DFT results

Calculations on substitutional S on the Br site in a sheet of LiO$_{4}$Br (1 in 4) with HSE yield an electron affinity of 7.96 eV. With GGA-PBEsol, we obtain for the (11-20) face of ordered In$_{0.6}$Al$_{0.4}$P$_{0.6}$As$_{0.4}$ in R3m, no. 160 (6.1 Å film) an electron affinity of 4.79 eV. Calculations on the (1 0 0) face of Na$_{2}$TeO$_{3}$ in Pma2, no. 28 (10.6 Å film) with r²SCAN (remark: doubtful) yield an electron affinity of 1.13 eV. With WC, we obtain for the (11-20) surface of MgHgSeTe in R3m (6.7 Å film) an electron affinity of 3.92 eV. When AlN (phase not stated) is measured, the electron affinity is 1.9 eV (clean surface, approximate). With HSE06@PBE, we obtain for the (0001) face of layered hexagonal AlN in P6$_{3}$/mmc, no. 194 (10.5 Å film) an electron affinity of 1.73 eV. Calculations on the (001) surface of ZrGeO4 in I41/a (7.9 Å film) with HSE06@PBE yield an electron affinity of 3.00 eV. Calculations on a sheet of GeBiSbTe4 in R3m (1 layer) with rVV10 (remark: doubtful) yield an electron affinity of 4.91 eV. Calculations on an isolated sheet of PtPdSe$_{2}$S$_{2}$ in Pc, no. 7 (2 layers) with rev-vdW-DF2 yield an electron affinity of 4.34 eV. Calculations on the (0 0 1) face of CdBiS$_{2}$Cl in Pnma, no. 62 (6.3 Å film) with GGA-PBEsol yield an electron affinity of 4.39 eV. With r²SCAN, we obtain for the (11-20) face of Ga$_{2}$AlP$_{2}$As in P3m1, no. 156 (5.9 Å film) an electron affinity of 4.94 eV. Calculations on an isolated sheet of MoCrO$_{5}$S in Pm, no. 6 (1 layer) with HSEsol (remark: doubtful) yield an electron affinity of 6.40 eV. Calculations on the (0001) surface of HfC in P63/mmc (7.0 Å film) with GGA-PBEsol yield an electron affinity of 3.44 eV.